Computed values

PET-OMat-S (machine-learned potential) run on MgV2O6 (space group C2/m, No. 12), biaxial ε∥ = -2.4%, (010) plane finished: lowest zone-center optical phonon frequency (negative if imaginary) = 106.7 cm⁻¹
DFT (PBEsol) run on Cu2SiS2Te (space group Imm2, No. 44), under 12 GPa pressure finished: lowest zone-center optical phonon frequency (negative if imaginary) = 47.81 cm⁻¹
DFT (PBEsol) run on Ba2ScBiO6 (space group Fm-3m, No. 225) finished: lowest zone-center optical phonon frequency (negative if imaginary) = -61.43 cm⁻¹, orientationally averaged electronic relative permittivity εr,∞ = 5.147, directionally averaged long-wavelength refractive index = 2.269, double refraction (ne − no) = 0.000
PET-MAD-S 1.6+D3(BJ) (machine-learned potential) run on CdHg5S4Te2 (space group P3m1), +2% uniaxial strain along [11-20] finished: lowest zone-center optical phonon frequency (negative if imaginary) = 14.41 cm⁻¹